With r2SCAN+rVV10, we obtain for Fm-3m ZrN(100) on I4/mmm Sr4As2O(001) (remark: this method failed a lab check: work of separation) an ideal work of separation of 0.792 J m-2.

Calculations on AuSn4(010) [Ccce] deposited on Mg2Ge(110) [Fm-3m] with r2SCAN+rVV10 yield a shortest nearest-neighbor distance across the interface of 2.60 Å and an interface dipole Δ of 0.445 eV.